Q: What does HSE06 + spin-orbit coupling give for holes in Ag2PtF6 in R-3 (remark: The holes are so heavy that they may hop rather than move in bands, which the calculation assumes)?
A: The peak relaxation-time-normalized power factor at room temperature is 8.4 ×10¹⁰ W/(m K² s), the peak relaxation-time-normalized power factor at 600 K is 7.7 ×10¹⁰ W/(m K² s) and the peak relaxation-time-normalized power factor at 900 K is 7.0 ×10¹⁰ W/(m K² s).